We ran DFT-LDA on polar o-Hf₀.₅Zr₀.₅O₂ with 6.25% of the cations replaced by Lu and 1.56% of the O sites left vacant as compensation (zero stress, single Hf₁₅Zr₁₅Lu₂O₆₃ SQS cell, homogeneous polarization switching with polar and spacer layers interchanged) (remark: the same calculation in r2SCAN+rVV10 missed its lab check; real films switch at far lower fields) and found that its intrinsic coercive field from the path's steepest slope (forward) is 9.9 MV/cm and its intrinsic coercive field from the path's steepest slope (backward) is 9.9 MV/cm.
When Ru_In in InAs (using elemental reference phases for the atomic chemical potentials) is calculated with rev-vdW-DF2 with HSE06 band edges (remark: not checked against measurements), the formation energy with Fermi level in mid gap is 1.55 eV and the most stable charge with Fermi level in mid gap is 1 e.
When a C DB (three Si back bonds) with the DB atom replaced by P near the interface of SiO₂ on the (0001) and (000-1) faces of 4H-SiC (0.9 Å deep in 4H-SiC, interface 2, C-face (000-1) 4H-SiC/SiO₂) is calculated with HISS (remark: one site in one model; shallow levels aren't counted), the stable charge across the gap of 4H-SiC is 0.00 e.
When a Ga atom (bonded to 4 O; 3.51 Å from the defect) at interstitial H (charge -1; as H on metal; nearest metals Zn at 1.7 Å, In at 1.8 Å, Ga at 3.0 Å, Zn at 3.0 Å and Ga at 3.5 Å) in melt-quenched amorphous InGaZnO₄ (quench rate 270 K/ps) is calculated with LAK on r2SCAN geometries (remark: such values missed their lab check; a learned potential made the glass; usually not the lowest form at this charge), the quadrupole coupling C_Q of ⁷¹Ga is -22.2 MHz.
When the splitting of an adsorbed CCCC molecule into 2 C2 adspecies on Ir(211) is calculated with harmonic transition-state theory on optB88-vdW//rev-vdW-DF2 (remark: the same calculation in rev-vdW-DF2 missed its lab check on barriers), the log10 of the forward rate constant in s⁻¹ (200 °C) is 6.0, the log10 of the forward rate constant in s⁻¹ (300 °C) is 7.3, the log10 of the forward rate constant in s⁻¹ (400 °C) is 8.2 and the log10 of the backward rate constant in s⁻¹ (300 °C, per site at unit coverages) is -1.7.
We ran HSE06-D3(BJ)//r2SCAN+rVV10 on the etch step (*C)3Si(OH) + H2O(g) → (*C)2Si(OH)2 + *CH (H2O breaking the Si-C back bond) on 4H-SiC(0001), with one OH on each top Si atom (0.98 nm² cell) (remark: r2SCAN+rVV10 missed its lab check on barriers; a higher saddle may lie on the way; on the hexagonally stacked one of this polytype's two terraces; the saddle covers only a later part of the step; the saddle covers only part of the step) and found that its reverse barrier is 1.09 eV.
When gaseous LaBr2 (name: lanthanum dibromide) is calculated with binary-encounter-Bethe (BEB) theory on Hartree-Fock orbitals with an ωB97M-V threshold (remark: not checked against measurements; Hartree-Fock's electronic state may differ from DFT's), the electron-impact ionization rate coefficient (Maxwellian electrons, kT = 2 eV) is 2.2e-15 m³/s, the electron-impact ionization rate coefficient (Maxwellian electrons, kT = 3 eV) is 9.5e-15 m³/s, the electron-impact ionization rate coefficient (Maxwellian electrons, kT = 5 eV) is 3.9e-14 m³/s and the electron-impact ionization rate coefficient (Maxwellian electrons, kT = 10 eV) is 1.4e-13 m³/s.
When an O atom (bonded to S, and to Mo of the surface) of intact adsorbed MeSO3H on Mo(110), with half a layer of O in threefold hollows (2×1) (coverage 0.89 per nm²) is calculated with RPBE ΔSCF on r2SCAN+rVV10 geometries (remark: not checked against measurements; at best metastable, as a reacted form is lower), the core-level O 1s binding-energy shift (relative to O bonded to S in gaseous MeSO3H, after adding the adsorbate-free surface's work function) is -1.29 eV.
When the silicon adatom on the rhodium/silicon-terminated (100) face of B20-type RhSi (unreconstructed, termination with the lowest surface energy) is calculated with RPBE (remark: not checked against measurements), the effective formation energy (against the bulk, stoichiometric crystal at 300 °C) is 1.08 eV.
We ran r2SCAN+rVV10 on wurtzite GaN containing 4.17 at.% boron relative to total cations ((0001) thin film, in-plane biaxial strain +1%, one Ga₄₆B₂N₄₈ quasirandom supercell, homogeneous ferroelectric switching along the path through the planar h-BN-like configuration) and found that its spontaneous polarization (half the charge switched along c) is 132.7 μC/cm², its mean travel of the anions relative to the cations is 1.237 Å and its effective charge of an anion over its travel is -3.00 e.
When gaseous B(OH) (name: hydroxoboron) is calculated with PBE0-D3(BJ)//ωB97X-D3(BJ) (remark: not checked against measurements), the vertical ionization energy is 9.73 eV and the adiabatic ionization energy is 9.49 eV.
When a metal–ferroelectric–metal stack (P4mm BaTiO₃ (001) film, CoAl (001) electrodes with Co termination, short-circuited) (16 cation planes thick, ending in TiO2 below and BaO above, CsCl-type CoAl strained to fit the film, abrupt single-domain model, polarized away from the top interface, at the interface that the polarization points toward) is calculated with r2SCAN+rVV10 (remark: not checked against measurements), the distance from the film's outermost cations to the electrode's first plane is 1.78 Å, the buckling of the electrode's first plane is 0.00 Å, the Bader charge of the nearer half of the electrode is 1.05 e/nm², the mean Bader charge of the film's outermost O is -1.22 e and the greatest height of the film's O beyond its outermost cations is -0.10 Å.
We ran r2SCAN meta-GGA on a vacancy of Ge next to interstitial H in α-quartz GeO2 (space group P3121) (charge -1, atom: O with 1 H at 1.02 Å and 1 Ge at 1.72 Å, 1.0 Å from the defect) and found that its Bader charge of O (ground state) is -1.26 e and its change in the Bader charge of O (from the perfect crystal) is 0.00 e.
We ran r2SCAN+rVV10//rev-vdW-DF2 on the reaction cyclo[CH2CH2CH2CH2CH]* → cyclo[CH2CH2CH2CHCH]* + H* on Si-terminated HfSi(210) (axes b < c < a) (remark: not checked against measurements) and found that its reaction energy (each species adsorbed separately) is 0.11 eV.
We ran rev-vdW-DF2 on CH₃N(CH₃)CH₂C(CH₂)O* dissociation to CH₃N(CH₃)CHC(CH₂)O* + H* on Ni-terminated δ-Ni₂Si(100) (cell axes ordered b < a < c) and found that its C-H distance in the transition state (breaking bond) is 1.44 Å, its magnitude of the transition state's imaginary frequency (rigid slab) is 468 cm-1, its net Bader charge on the adsorbate in the transition state is -0.30 e and its zero-point correction to the forward barrier is -0.22 eV.
We ran r2SCAN on r2SCAN+rVV10 geometries on the reaction Si-O + HF → Si-F + H-O of one molecule with one Si-O bond in a-Al₂SiO₅ (one reaction site chosen for a low transition state: 1.57 Å bond, attacked Si 4-fold coordinated by O, leaving O linked to 1 Si and 1 Al at 121° from the bond) (remark: barely checked against measurements; a learned potential made the glass; other bonds change too; probably about 0.2 eV too low, to judge by coupled cluster on molecules; the search is unsure in glasses with a metal; the attacked bond doesn't fully break) and found that its transition-state energy (relative to the free gas and the empty glass) is -0.09 eV and its activation barrier (from the molecule's lowest state beside the bond) is 0.10 eV.
When the aqueous cleavage of the Si-O bond of SiF2-O in the ring SiF2O(SiH2O)3 (a cluster model of SiO2) by water (pure water, 3 explicit water molecules added, associative alternative to the lowest pathway identified) is calculated with ωB97M-V/C-PCM//B3LYP-D4 (remark: this method missed its lab check), the Gibbs energy barrier at 25 °C (largest rise from the reactants or any minimum reached first) is 52.1 kJ/mol.
We ran r2SCAN meta-GGA on an O atom (bonded to 3 Ga; 3.69 Å from the defect) (the higher in shift of 2 such) at interstitial H (charge -1; as H on metal; nearest metals Ga at 1.5 Å, Ga at 2.9 Å, Ga at 2.9 Å, Ga at 3.0 Å and Ga at 3.3 Å) in amorphous Ga₂O₃ (remark: not checked against measurements; a learned potential made the glass; usually not the lowest form at this charge; without the cell's charged background, about 0.2 eV higher per unit of positive charge; with the core hole its sign may differ) and found that its initial-state O 1s binding-energy shift (relative to its element's mean in the defect-free film) is 0.03 eV and its initial-state O 1s binding-energy shift (relative to the same atom without the defect) is 0.03 eV.
We ran collision-limit rate theory on r2SCAN-D4//ωB97X-D3(BJ) on TiF₄ + AlH(CH₃)₂ → TiHF₃ + Al(CH₃)₂F (gas-phase ligand exchange) (remark: not checked against measurements; no saddle was found, and the real rate may be far lower) and found that its log10 of an upper bound on the rate constant in cm³ molecule⁻¹ s⁻¹ (100 °C, high-pressure limit) is -10.4, its log10 of an upper bound on the rate constant in cm³ molecule⁻¹ s⁻¹ (200 °C, high-pressure limit) is -10.1, its log10 of an upper bound on the rate constant in cm³ molecule⁻¹ s⁻¹ (300 °C, high-pressure limit) is -9.9 and its log10 of an upper bound on the rate constant in cm³ molecule⁻¹ s⁻¹ (400 °C, high-pressure limit) is -9.7.
When the gas-phase dissociative electron attachment e⁻ + TiCpBr3 → TiBr3⁻ + Cp is calculated with B2GP-PLYP-D3(BJ)//ωB97X-D3(BJ) (remark: not checked against measurements), the thermochemical threshold energy at 0 K is 1.47 eV.
We ran r2SCAN meta-GGA on (110) cleavage through a layer of substitutional Ge on Si sites in Si (space group Fd-3m, No. 227) (Ge coverage 1.19 atoms nm⁻² or 1 per 4 primitive 1×1 cells, no net cell charge, cleavage through a 1.92 Å interlayer gap) and found that its largest atomic magnetic moment (at a rigid opening of 2.2 Å) is 0.27 μB and its largest atomic magnetic moment (rigidly separated, far apart) is 0.30 μB.
We ran r2SCAN+rVV10 on wurtzite ZnO containing 16.7 at.% beryllium relative to total cations (σ = 0, single SQS configuration, Zn₄₀Be₈O₄₈) (remark: not checked against measurements) and found that its lattice constant a is 3.132 Å and its lattice constant c is 5.051 Å.
When F_S–O_S in 2H-MoS₂ (2H polytype, experimental lattice constants, charge state +1) is calculated with r2SCAN meta-GGA, the Bader charge of Mo (mean over 3 atoms 1.8 Å from the defect's centre) is 1.45 e, the Bader charge of S (mean over 6 atoms 3.4 Å from the defect's centre) is -0.61 e and the Bader charge of S (mean over 6 atoms 3.6 Å from the defect's centre) is -0.60 e.
We ran r2SCAN-D4//ωB97X-D3(BJ) on the gas-phase dissociative ionization e⁻ + InH2(SiMe3) → InH(SiMe3) + H⁺ + 2 e⁻ (remark: not checked against measurements) and found that its thermochemical threshold energy at 0 K is 16.45 eV.